ordered GeTe0.5Se0.5, free-standing 2D crystal, uniaxially strained by +2% along a shortest lattice vector, transverse dimensions unchanged | RPBE (remark: doubtful: the k-points may have missed a band edge, or a crossing of bands) | conduction band minimum below the vacuum level: 3.44 eV
ordered WS1.5Se0.5, free-standing 2D crystal, uniaxial strain of +1% in the sheet plane, transverse to the shortest primitive vector, no Poisson relaxation | hybrid DFT (HSE06) (remark: doubtful) | conduction band minimum below the vacuum level: 3.36 eV
GeS, sheet, on the lattice of GeSe | DFT-PBE | conduction band minimum below the vacuum level: 3.53 eV
PtZrTiS6, free-standing 2D crystal | DFT-PBE | conduction band minimum below the vacuum level: 5.23 eV
Sb2AsPO8, free-standing 2D crystal | r2SCAN+D4 (remark: doubtful) | conduction band minimum below the vacuum level: 2.65 eV
CaHgCl4, free-standing 2D crystal | DFT-PBE | conduction band minimum below the vacuum level: 5.20 eV
indium(II) sulfide (InS), free-standing 2D crystal | HSEsol | conduction band minimum below the vacuum level: 4.15 eV
ordered BaSn0.5Ge0.5S2, free-standing 2D crystal | vdW-DF-cx (remark: doubtful) | conduction band minimum below the vacuum level: 1.87 eV
tungsten(IV) sulfide (WS2), free-standing 2D crystal, in-plane strain: -1%, biaxial | hybrid DFT (HSE06) | conduction band minimum below the vacuum level: 3.61 eV
ordered Sb2Se1.5S1.5, free-standing 2D crystal | HSE06@PBE (remark: doubtful) | conduction band minimum below the vacuum level: 3.55 eV
SnPtS2Se2, free-standing 2D crystal, in-plane strain: +1.2%, biaxial | RPBE (remark: doubtful) | conduction band minimum below the vacuum level: 4.81 eV
ordered Cd0.5Zn0.5Br2, free-standing 2D crystal, constrained to the CdZnCl4 lattice | DFT-PBEsol | conduction band minimum below the vacuum level: 3.33 eV
GeSb2Se2Te2, free-standing 2D crystal | RPBE (remark: doubtful) | conduction band minimum below the vacuum level: 4.27 eV
Mg2ClBr3, sheet | DFT-PBEsol | conduction band minimum below the vacuum level: 2.14 eV
zirconium nitride bromide (ZrNBr), free-standing 2D crystal | hybrid DFT (HSE06) | conduction band minimum below the vacuum level: 4.27 eV
SnSb2Te4, free-standing 2D crystal | PBE+SOC | conduction band minimum below the vacuum level: 4.46 eV